Computed values

Within r²SCAN, La₃Au₂Al₇ in R3̄m is found to have a width of the photon-energy range with hyperbolic dispersion of 0.00 eV and an average interband contribution to Im(ε) in the 800–2500 nm range of 41.
Ta₁₄NbRh in Cmmm was studied in r²SCAN, where its width of the photon-energy range with hyperbolic dispersion equals 0.00 eV and its average interband contribution to Im(ε) in the 800–2500 nm range equals 39.
Within r²SCAN, Ag₂Zn₃Al₂ in C2/m is found to have a width of the photon-energy range with hyperbolic dispersion of 0.00 eV and an average interband contribution to Im(ε) in the 800–2500 nm range of 52.
PdIn₄Ga in I4₁/amd was studied in r²SCAN, where its width of the photon-energy range with hyperbolic dispersion equals 0.00 eV and its average interband contribution to Im(ε) in the 800–2500 nm range equals 43.
Within r²SCAN, CuZn₂Ga in Cmcm is found to have a width of the photon-energy range with hyperbolic dispersion of 0.00 eV and an average interband contribution to Im(ε) in the 800–2500 nm range of 31.
Sc₃AuZn₂ in P3̄m1 was studied in r²SCAN, where its width of the photon-energy range with hyperbolic dispersion equals 0.00 eV and its average interband contribution to Im(ε) in the 800–2500 nm range equals 20.
Ti₄Mo₃Pd in Pmmm was studied in r²SCAN, where its width of the photon-energy range with hyperbolic dispersion equals 0.00 eV and its average interband contribution to Im(ε) in the 800–2500 nm range equals 49.
ScGaSn in Cmcm was studied in r²SCAN, where its width of the photon-energy range with hyperbolic dispersion equals 0.00 eV and its average interband contribution to Im(ε) in the 800–2500 nm range equals 43.
Yb₂CuGe₆ in Amm2 was studied in r²SCAN, where its width of the photon-energy range with hyperbolic dispersion equals 0.00 eV and its average interband contribution to Im(ε) in the 800–2500 nm range equals 54.
Within r²SCAN, HfZrCSb in P3̄m1 is found to have a width of the photon-energy range with hyperbolic dispersion of 0.00 eV and an average interband contribution to Im(ε) in the 800–2500 nm range of 29.
YScCu₄ in Immm was studied in r²SCAN, where its width of the photon-energy range with hyperbolic dispersion equals 0.00 eV and its average interband contribution to Im(ε) in the 800–2500 nm range equals 45.
SrMg2Pd2 in I4/mmm was studied in r²SCAN, where its width of the photon-energy range with hyperbolic dispersion equals 0.00 eV and its average interband contribution to Im(ε) in the 800–2500 nm range equals 33.
Li4P3 in Pnma was studied in r²SCAN, where its width of the photon-energy range with hyperbolic dispersion equals 1.06 eV and its average interband contribution to Im(ε) in the 800–2500 nm range equals 2.2.
Within r²SCAN, BaMg4Ag in Pmma is found to have a width of the photon-energy range with hyperbolic dispersion of 0.00 eV and an average interband contribution to Im(ε) in the 800–2500 nm range of 36.
Within r2SCAN+rVV10, Ba₂Pt₄InBi₃ in P4̄m2 is found to have a width of the photon-energy range with hyperbolic dispersion of 0.00 eV and an average interband contribution to Im(ε) in the 800–2500 nm range of 29.
Mg₂Cu₃In₃ in P6₃/mcm was studied in r²SCAN, where its width of the photon-energy range with hyperbolic dispersion equals 0.00 eV and its average interband contribution to Im(ε) in the 800–2500 nm range equals 50.